{"compound": "gas-phase dissociative ionization e⁻ + GaF3(NHMe2) → GaF2(NHMe2) + F⁺ + 2 e⁻", "method": "CCSD(T)//ωB97X-D3(BJ)", "remark": "not checked against measurements", "thermochemical onset at 0 K [eV]": 23.15}
{"compound": "InMe3 adsorbed on GaAs(100)-(2×2), ending in As-S pairs", "system": "coverage 0.78 per nm², intact", "method": "ωB97M-V//r2SCAN+rVV10", "remark": "not checked against measurements; at best metastable, as a reacted form is lower in r2SCAN+rVV10", "Ead (negative values indicate attraction to the surface) [eV]": -0.98}
{"compound": "clean AlN(0001) 2x2, Al adatom model", "system": "reaction AlCl3(g) → AlCl2* + Cl* (dissociative adsorption; AlCl2 goes to the Al adatom and Cl to the Al rest atom) at an adatom and the nearest rest atom (bare Al and bare Al), 1.00 nm² simulation cell", "method": "RPBE//r2SCAN+rVV10", "remark": "r2SCAN+rVV10 missed its lab check on barriers; a barrierless path may exist; a lower path may exist; one fragment hasn't reached its own site; the saddle may be that of another motion", "activation barrier relative to the adsorbed state [eV]": 0.56, "ETS − E(separated reactants) [eV]": -1.66}
{"compound": "SiO2 on the polar planes of Al0.25Ga0.75N", "system": "Ga atom (bonded to 1 H at 1.88 Å and 4 N at 1.97 to 2.02 Å; bonded to the added H; 3.9 Å into the Al0.25Ga0.75N from the interface at the N face (000-1) of Al0.25Ga0.75N) at interstitial H (charge -1; 4.5 Å into the Al0.25Ga0.75N from the interface at the N face (000-1) of Al0.25Ga0.75N) in a stack", "method": "PBEsol ΔSCF on HSE06 geometries", "remark": "atoms' shifts narrowly missed their lab check; one small model of the interface", "Ga 2p chemical shift relative to the same atom in the absence of the defect [eV]": -0.65, "Ga 2p chemical shift due to initial-state effects, relative to the same atom in the defect-free system [eV]": -0.67, "final-state contribution to the Ga 2p core-level shift relative to the same atom without the defect [eV]": 0.02}
{"compound": "reaction CO* → C* + O* on Mo(110) precovered with 2.3 acac per nm²", "system": "1.75 nm² cell, acac: acetylacetonate", "method": "RPBE//rev-vdW-DF2", "remark": "the layer has a lower arrangement that the search missed; the clean surface's cell may differ in width", "ETS(covered) − ETS(clean), both relative to the gas phase [eV]": 0.09}
{"compound": "zinc-blende BN", "system": "Zn on the B site, q = +1, S = 1, approx. C3v", "method": "DD-PBE0 on HSE06 geometries", "net unpaired spin on all boron atoms combined [electrons]": -0.01, "net unpaired spin on all nitrogen atoms combined [electrons]": 1.87, "net unpaired spin on all zinc atoms combined [electrons]": 0.14}
{"compound": "hafnium zirconium oxide (HfZrO4)", "space_group": "Pc", "system": "defect pair of Al on the Hf site and N on the O site, polar orthorhombic phase, Hf and Zr in alternate (001) planes, charge +1, spin 1/2, on the O site with 2 Hf and 1 Zr at a mean 2.11 Å, about C1 symmetry, nucleus: O with 1 N at 1.40 Å, 1 Hf at 2.15 Å and 1 Zr at 2.29 Å, 1.4 Å from the atom with the most spin", "method": "PBEsol on HSE06 geometries", "a_iso(¹⁷O) [MHz]": -2.39, "anisotropic ¹⁷O hyperfine coupling constant b (A∥ = a + 2b) [MHz]": -20.3, "¹⁷O NQCC [MHz]": -10.8, "spin density integrated over the atom's Voronoi cell [electrons]": 0.116}
{"compound": "amorphous In-Zn oxide (In:Zn = 1:3)", "system": "Zn atom (bonded to 5 O at 1.97 to 2.29 Å), defect-free, quenched sample 7", "method": "r²SCAN", "remark": "such values missed their lab check; a learned potential made the glass", "⁶⁷Zn C_Q [MHz]": -20.9, "ηQ": 0.57}